First-principles data

Calculations on monoclinic Sn2CaF6 [C2/c] with r2SCAN yield an E(VB) − E(VB−1) of 0.37 eV.
With r2SCAN+rVV10, we obtain for triclinic C12H9ClN2O4 [P-1] an E(VB) − E(VB−1) of 0.06 eV.